Simulation summary

Formula  Symmetry  System  Method  Remark  Result  observed
rutile (titanium dioxide)  -  Mn substitutional on Ti  HSE06  less sure for a partly filled d or f shell; a charge may not be stable; a lower state may be missing; the host's gap is unsure; this method missed its lab check  transition level above valence band (+3/+2) 0.12 eV; transition level below conduction band (+3/+2) 3.29 eV  -
β-Si3N4  P63/m  Si on N's site, on the N site with 3 Si neighbours at a mean 1.74 Å, net spin 1 μB at charge 0 and 0 μB at charge -1, in a metastable form at charge 0  HSE06  one charge is never the lowest (negative U)  transition level above valence band (0/-1) 2.48 eV; transition level below conduction band (0/-1) 3.28 eV  -
baddeleyite-type hafnium oxide  -  Rh substitutional on Hf, total magnetization (μB): 1 for q = 0, 0 for q = -1  r2SCAN  this method missed its lab check  transition level above valence band (0/-1) 1.33 eV; transition level below conduction band (0/-1) 3.26 eV  -
ZB indium phosphide  -  Na substitutional on In, minimum-energy configuration at every charge state  DD-r²SCAN  -  transition level above valence band (-1/-2) 0.56 eV; pressure coefficient of the transition level's height above the valence band (-1/-2) -3 meV/GPa; pressure coefficient of the transition level's depth below the conduction band (-1/-2) 91 meV/GPa  -
CH3 on S's site in free-standing monolayer 2H-WS2  -  -  rev-vdW-DF2  the same atoms are lower as another defect; such values missed their lab check  transition level above valence band (+1/0) 1.00 eV; transition level below conduction band (+1/0) 0.87 eV; transition level relative to the vacuum level (+1/0) -4.93 eV; transition level above valence band (0/-1) 1.68 eV; transition level below conduction band (0/-1) 0.18 eV; transition level relative to the vacuum level (0/-1) -4.25 eV  -
monoclinic ZrO2  P21/c  Co on Zr's site, in its lowest form at each charge  HSE06  not checked against measurements  transition level above valence band (-1/-2) 2.10 eV; pressure coefficient of the transition level's height above the valence band (-1/-2) 23 meV/GPa; pressure coefficient of the transition level's depth below the conduction band (-1/-2) -26 meV/GPa  -
ZnInGaO4  R3m  La on Ga's site  DD-RSH-CAM  less sure for a partly filled d or f shell; the host's gap may be too wide  transition level above valence band (+1/0) 1.61 eV; transition level below conduction band (+1/0) 2.86 eV  -
O2 on Se's site in free-standing monolayer 1T-PtSe2  -  -  r²SCAN+rVV10 with spin–orbit coupling  the same atoms are lower as another defect; such values missed their lab check  transition level above valence band (0/-1) 1.68 eV; transition level below conduction band (0/-1) -0.28 eV; transition level relative to the vacuum level (0/-1) -4.07 eV  -
wurtzite aluminum nitride  P63mc  Si substitutional on N, total magnetization (μB): 2 for q = +1, 1 for q = 0  HSE06  -  transition level above valence band (+1/0) 2.26 eV; transition level below conduction band (+1/0) 3.33 eV  AlN (P63mc): defect level below the conduction band = 0.2 eV (for Si, donor, activation energy, approximate), defect level below the conduction band = 250 meV (for Si, donor ionization energy)
4H-silicon carbide  P63mc  defect pair of a F substitutional on C and a P substitutional on C, minimum-energy configuration at every charge state  HSE06  not checked against measurements  transition level above valence band (+1/0) 2.58 eV; pressure coefficient of the transition level's height above the valence band (+1/0) 2 meV/GPa; pressure coefficient of the transition level's depth below the conduction band (+1/0) 0 meV/GPa  -
wurtzite GaN  P63mc  Sb on Ga's site  G₀W₀@r²SCAN + r²SCAN relaxation energies  the host's gap may be too narrow; not converged with the cell's size; not checked against measurements  transition level above valence band (+2/+1) 2.68 eV; transition level above valence band (+1/0) 2.81 eV  -
tetragonal barium titanate  P4mm  Ru substitutional on Ba  r²SCAN with HSE06 band edges  the perfect host is probably unstable at 0 K; less sure for a partly filled d or f shell; a charge may not be stable; the host's gap is unsure  transition level above valence band (0/-1) 2.96 eV; transition level below conduction band (0/-1) 0.34 eV; transition level above valence band (-1/-2) 3.19 eV; transition level below conduction band (-1/-2) 0.12 eV  -
C on Se's site in free-standing monolayer InSe  -  -  HSE06  such values missed their lab check  transition level above valence band (+1/0) 0.16 eV; transition level below conduction band (+1/0) 2.11 eV; transition level relative to the vacuum level (+1/0) -6.27 eV; transition level above valence band (0/-1) 1.58 eV; transition level below conduction band (0/-1) 0.69 eV; transition level relative to the vacuum level (0/-1) -4.85 eV  -
wurtzite cadmium selenide  P63mc  P substitutional on Cd  r²SCAN+rVV10 with HSE06 band edges  spin-orbit coupling matters here, and is left out  transition level above valence band (+1/0) 1.48 eV; transition level below conduction band (+1/0) 0.10 eV  -
Bi adatom on a freestanding 2H-MoTe2 monolayer  -  -  r²SCAN+rVV10 with spin–orbit coupling  such values missed their lab check  transition level above valence band (0/-1) 1.31 eV; transition level below conduction band (0/-1) -0.27 eV; transition level relative to the vacuum level (0/-1) -3.64 eV  -
cubic diamond (carbon)  -  interstitial H atom, total magnetization (μB): 0 for q = +1, 1 for q = 0  DD-r²SCAN  -  transition level above valence band (+1/0) 1.55 eV; transition level below conduction band (+1/0) 4.04 eV  -
cubic boron nitride  -  B self-interstitial, minimum-energy configuration at every charge state  DD-r²SCAN  not checked against measurements  transition level above valence band (+1/0) 4.19 eV; pressure coefficient of the transition level's height above the valence band (+1/0) 9 meV/GPa; pressure coefficient of the transition level's depth below the conduction band (+1/0) -5 meV/GPa  -
zinc-blende GaAs  F-43m  interstitial Mg  HSE06 + a hydrogenic model with r²SCAN's band mass  a lower state may be missing; spin-orbit coupling matters here, and is left out; this method missed its lab check  transition level above valence band (+2/+1) 1.33 eV; transition level below conduction band (+2/+1) 0.02 eV; transition level above valence band (+1/0) 1.36 eV; transition level below conduction band (+1/0) 0.00 eV  -
cubic yttrium oxide  Ia-3  P substitutional on O  HSE06  the host's gap may be too narrow; not checked against measurements  transition level above valence band (+1/-1) 3.47 eV; transition level below conduction band (+1/-1) 2.19 eV  -
trigonal yttrium oxyfluoride  -  interstitial Si atom  r²SCAN with HSE06 band edges  a lower state may be missing; the host's gap may be too narrow  transition level above valence band (+2/0) 4.78 eV; transition level below conduction band (+2/0) 1.86 eV  -
α-alumina  R-3c  Zn substitutional on Al, minimum-energy configuration at every charge state  HSE06  not checked against measurements  transition level above valence band (0/-1) 1.03 eV; pressure coefficient of the transition level's height above the valence band (0/-1) 8 meV/GPa; pressure coefficient of the transition level's depth below the conduction band (0/-1) 43 meV/GPa  -
Cu2O  Pn-3m  W on Cu's site  G₀W₀@r²SCAN + r²SCAN relaxation energies  spin-orbit coupling matters here, and is left out; less sure for a partly filled d or f shell; a charge may not be stable; a doubtful quasiparticle; not converged with the cell's size; not checked against measurements  transition level above valence band (0/-1) 1.13 eV  -
Cu adsorbed on a freestanding phosphorene monolayer  -  -  rev-vdW-DF2  such values missed their lab check  transition level above valence band (+1/0) 0.28 eV; transition level below conduction band (+1/0) 0.50 eV; transition level relative to the vacuum level (+1/0) -4.88 eV; transition level above valence band (0/-1) 1.02 eV; transition level below conduction band (0/-1) -0.24 eV; transition level relative to the vacuum level (0/-1) -4.14 eV  -
an extra Ga atom in amorphous Al2O3  -  mean over cells' lowest sites  r2SCAN  not checked against measurements; a learned potential made the glass  transition level above valence band (+3/+1) 1.80 eV  -
c-silicon  -  defect pair of substitutional Sn and a Si self-interstitial, total magnetization (μB): 0 for q = +2, 1 for q = +1  DD-r²SCAN  one charge is never the lowest (negative U)  transition level above valence band (+2/+1) 0.66 eV; transition level below conduction band (+2/+1) 0.48 eV  -
S_Mo defect in a free-standing 2H-MoS2 monolayer  -  -  rev-vdW-DF2  such values missed their lab check  transition level above valence band (+1/0) -0.04 eV; transition level below conduction band (+1/0) 1.76 eV; transition level relative to the vacuum level (+1/0) -6.20 eV; transition level above valence band (0/-1) 1.36 eV; transition level below conduction band (0/-1) 0.36 eV; transition level relative to the vacuum level (0/-1) -4.80 eV  -
zincblende Si0.5Ge0.5  F-43m  interstitial C atom, alloy with ordered site occupancy, spin-only moment 1 μ_B at charge state +1, 0 μ_B at charge state 0  HISS  this method missed its lab check  transition level above valence band (+1/0) 0.45 eV; transition level below conduction band (+1/0) 0.90 eV  -
excess Ca atom dissolved in methylated organosilicate (SiCOH), one –CH3 per Si  -  ground-state site in each structural model, averaged over models  r²SCAN+rVV10 on r²SCAN geometries  not checked against measurements; the glass is a bond-switching model  transition level above valence band (+2/0) 3.37 eV  -
2H-tungsten diselenide  -  Ce substitutional on W  HSE06  less sure for a partly filled d or f shell; not checked against measurements  transition level above valence band (0/-1) 0.20 eV; transition level below conduction band (0/-1) 1.31 eV; transition level above valence band (-1/-2) 0.74 eV; transition level below conduction band (-1/-2) 0.78 eV  -
an adatom of Cl on free-standing monolayer 1T-ZrSe2  -  -  dielectric-dependent range-separated hybrid r²SCAN  a shallow level, mostly set by the cell's size; depends on the cell's size; one charge is never the lowest in HSE06 (negative U); such values missed their lab check  transition level above valence band (0/-1) 0.50 eV; transition level below conduction band (0/-1) 1.32 eV; transition level relative to the vacuum level (0/-1) -5.99 eV  -
α-quartz germanium dioxide  P3121  N substitutional on O, minimum-energy configuration at every charge state  DD-r²SCAN  not checked against measurements  transition level above valence band (0/-1) 4.95 eV; pressure coefficient of the transition level's height above the valence band (0/-1) -7 meV/GPa; pressure coefficient of the transition level's depth below the conduction band (0/-1) 54 meV/GPa  -
an adatom of C on free-standing monolayer 1T-SnS2  -  -  HSE06  the same atoms are lower as another defect; such values missed their lab check  transition level above valence band (+2/+1) 0.84 eV; transition level below conduction band (+2/+1) 1.68 eV; transition level relative to the vacuum level (+2/+1) -6.60 eV; transition level above valence band (+1/0) 1.47 eV; transition level below conduction band (+1/0) 1.06 eV; transition level relative to the vacuum level (+1/0) -5.98 eV  -